First-principles data

MACE-MPA-0 (machine-learned potential) run on Ga2AlN3 (space group P63mc), -3% equibiaxial strain in (10-10), other strain components zero finished: energy relative to the unstrained cell = 27.02 meV/atom, mean in-plane stress, positive in tension = -13.43 GPa